Computed values

1. Cd$_{2}$Zn$_{2}$Se$_{3}$Te [C2]: PBEsol lowest optical phonon at the zone centre (negative if imaginary) 46.36 cm⁻¹
2. YPdCu$_{4}$ [R3m]: r2SCAN lowest optical phonon at the zone centre (negative if imaginary) 89.93 cm⁻¹
3. BeCu$_{2}$SiS$_{4}$ [I$\bar{4}$2m], +3% biaxial strain in the (100) plane, other dimensions held: PBEsol lowest optical phonon at the zone centre (negative if imaginary) 99.82 cm⁻¹
4. Fe4Ag5 [I4/mmm], on the lattice of Fe4Pt5: EAM (force field) lowest optical phonon at the zone centre (negative if imaginary) 81.99 cm⁻¹